| Crystal | Symmetry | Case | Theory | Remark | Result | experiment |
|---|---|---|---|---|---|---|
| Ga3Al3As5N | P31m | - | DFT-PBEsol | - | hole mass (harmonic mean over directions) 0.177 m_e; energy of mixing from GaAlN2 and GaAlAs2 in the P3m1 structure 48.69 meV/atom | - |
| MgO | - | neutral vacancy on the oxygen sublattice (V_{O}), 32-atom supercell, Mg-rich conditions | DFT (LDA) | doubtful: it includes the strain energy of another functional's geometry | defect formation energy 1.25 eV | - |
| (100) t-ZrO2 surface | - | thickness t = 12.7 Å | DFT-PBE | - | surface energy 1.17 J/m2 | ZrO2 (tetragonal, P42/nmc): mean surface energy 0.9 J/m² (nanostructure, surface enthalpy, nanocrystalline samples, area from XRD crystallite size, oxide melt solution calorimetry) |
| PbGe5 | P2_1 | - | vdW-DF | - | volume 26.7 Å³/atom | - |
| HfGeSi4N8 | P1 | - | PET-OMat-S (machine-learned potential) | - | shear modulus (Hill average) 87.81 GPa; Young's modulus (Hill average) 225.9 GPa; highest zone-centre vibration of the computed cell 941.8 cm⁻¹; energy of mixing from GeSi2N4 and HfSi2N4 in the Cc structure 61.72 meV/atom; Poisson's ratio (Hill average) 0.286; longitudinal speed of sound in a polycrystal 7.531 km/s | - |
| SrHfSe6 | - | neutral vacancy on the selenium sublattice (V_{Se}) (13-fold site) in a sheet, calculated in a cell of 32 atoms | DFT-PBE | - | height between the outermost atoms 8.781 Å; mean outward shift of the defect site's first shell of neighbours -0.055 Å; largest shift of a host atom 0.291 Å | - |
| In3AsSb2 | Imm2 | zinc replacing indium (Zn_{In}) (next to 2 As and 2 Sb), x_Zn = 6.67% | DFT-PBEsol | - | lattice constant a 4.464 Å; lattice constant b 13.49 Å; lattice constant c 6.348 Å; mean distance from the doped site to its 4 nearest neighbours 2.569 Å; change in volume per atom -1.683 % | - |
| BaInBO3F2 | P-62c | neutral In vacancy, 48-atom cell, from the pure elements | DFT (r2SCAN) | doubtful: it includes the strain energy of another functional's geometry | defect formation energy 8.67 eV | - |
| WSSe | P-3m1 | isolated sheet, 1-layer-thick film | HSEsol | doubtful | electron affinity 3.16 eV | - |
| ZrOS | P2_13 | nitrogen replacing oxygen (N_{O}), x_N = 12.5% | DFT-PBE | doubtful: the moment doesn't fit the electron count, so bands are partly filled on this k-mesh | net spin moment of the cell 0.840 μB; largest spin moment on one atom 0.244 μB | - |
| SrSnMoO6 | P312 | - | HSE06@PBE | - | calculated band gap 3.82 eV | - |
| (100) In3PSb2 surface | I-4m2 | thickness t = 9.1 Å | PBE+D3(BJ) | doubtful: it includes the strain energy of another functional's geometry | surface energy 0.58 J/m2 | - |
| (11-20) MgZn4Te5 surface | R3m | thickness t = 6.5 Å | DFT-PBEsol | - | surface energy 0.35 J/m2 | - |
| Hf2SnSiO8 | I-4m2 | bismuth replacing hafnium (Bi_{Hf}) (4-fold site), 1/4 substitution | LAK | doubtful | net spin moment of the cell 0.111 μB; largest spin moment on one atom 0.023 μB | - |
| BaSrHfTiO6 | F-43m | - | hybrid DFT (HSE06) | - | calculated band gap 3.89 eV | - |
| TiTaVMoSi8 | Pmm2 | - | DFT-PBE | - | mean distance from V to its 8 nearest neighbours 2.559 Å | - |
| Al2Ga4P3As3 | P1 | neutral phosphorus on the gallium site (P_{Ga}) (site 2 of 4), vs. pure elements, 36 atoms/cell | DFT-PBEsol | - | defect formation energy 2.53 eV | - |
| (010) SnSiO4 surface | Cmmm | thickness t = 9.7 Å | DFT-PBEsol | - | electron affinity 5.71 eV | - |
| CuPt-ordered GaAlAs2 | R3m | silicon replacing gallium (Si_{Ga}), 1/7 substitution | DFT-PBE | - | substitution energy 1.44 eV | - |
| ZnS | - | thin film exposing the (10-10) face, approx. thickness 13 Å, Se instead of the outermost S | HSE06@PBE | - | ionization energy 6.25 eV | - |
| Ge3S2Se3Te | - | isolated sheet | PBE+D3(BJ) | - | density of states within about 0.4 eV of the Fermi level 0.270 states/eV per atom | - |
| Zr2S3Te | P3m1 | - | PBE+D3(BJ) | - | density of states within about 0.4 eV of the Fermi level 0.519 states/eV per atom | - |
| Ni3Sn-type Sc3In | - | - | DFT-PBEsol | doubtful | density of states within about 0.4 eV of the Fermi level 1.402 states/eV per atom | - |
| W2S3Se | Pm | - | DFT (LDA) | - | calculated band gap 0.95 eV | - |
| 1T-PtSe2 | - | - | PBE+D3(BJ) | - | energy of formation -0.37 eV/atom | - |
| SnCSi10 | Pm | - | GFN1-xTB (tight binding) | - | energy of mixing from SnSi5 and CSi5 in the P3m1 structure -37.07 meV/atom | - |
| ZrTiSi2 | Pmc2_1 | arsenic replacing silicon (As_{Si}) (next to 2 Si, 3 Ti and 4 Zr), 1/16 substitution | DFT-PBEsol | - | lattice constant a 3.709 Å; lattice constant b 5.143 Å; lattice constant c 6.734 Å; mean distance from the doped site to its 9 nearest neighbours 2.665 Å; change in volume per atom 0.312 % | - |
| (11-20) Sn3C2Ge surface | P3m1 | thickness t = 7.5 Å | DFT-PBEsol | - | electron affinity 4.19 eV | - |
| GaSb | - | thin film exposing the (11-20) face, approx. thickness 8 Å, As instead of the outermost Sb | DFT (LDA) | - | electron affinity 4.10 eV | - |
| (010) InGaAlP3 surface | Imm2 | thickness t = 4.0 Å | HSE06@PBE | - | ionization energy 5.99 eV | - |
| TaW3S4Se4 | P3m1 | In substituting for W (site 3 of 3), 1 in 9 | PBE+D3(BJ) | - | lattice constant a 3.295 Å; lattice constant c 24.69 Å; mean distance from the doped site to its 6 nearest neighbours 2.676 Å; change in volume per atom 2.381 % | - |
| InAlS3 | R3c | - | PET-OMat-S (machine-learned potential) | - | bulk modulus 80 GPa | - |